1. Y(0001) on Sc-ended ScB2(11−21) (aluminium diboride structure): r2SCAN+rVV10 interface separation energy 2.27 J m⁻², interfacial work of adhesion (bounded above by 2γ of the metal) 2.27 J m⁻², wetting angle 28 degrees, metal–substrate distance 1.96 Å
2. dihafnium sulfide (0001) covered by ScNi2 (111): r2SCAN+rVV10 work of separation per unit area 4.61 J m⁻², minimum interfacial distance 2.42 Å, Φ(ScNi2) − Φ(Hf2S) 0.22 eV
3. BiGaO3 (001) covered by calcium orthogermanate (010): r2SCAN+rVV10 work of separation per unit area 1.34 J m⁻², minimum interfacial distance 1.87 Å, interfacial dipole -1.68 eV
4. P-3m1 ZrSe2(0001) on R-3m MgAl2Se4(0001): r2SCAN+rVV10 work of separation per unit area 0.27 J m⁻², minimum interfacial distance 3.87 Å, interfacial dipole 0.20 eV
5. P63/mmc Co(10-10) on I4/mmm K2HgO2(001): r2SCAN+rVV10 (remark: this method failed a lab check: work of separation) work of separation per unit area 1.28 J m⁻²
6. P-6m2 WC(10-10) on P4/nmm HfSiS(001): r2SCAN+rVV10 work of separation per unit area 0.58 J m⁻², minimum interfacial distance 1.82 Å, Φ(WC) − Φ(HfSiS) 0.87 eV
7. R3m InSe(0001) on P212121 Rb2S5(001): r2SCAN+rVV10 work of separation per unit area 0.22 J m⁻², minimum interfacial distance 3.44 Å, interfacial dipole 0.18 eV
8. Mg-terminated cubic perovskite-structured potassium magnesium fluoride (001) covered by niobium (110): r2SCAN+rVV10 (remark: this method failed a lab check: a work of adhesion's change between two substrates) interface separation energy 0.62 J m⁻², interfacial work of adhesion (bounded above by 2γ of the metal) 0.62 J m⁻², wetting angle 139 degrees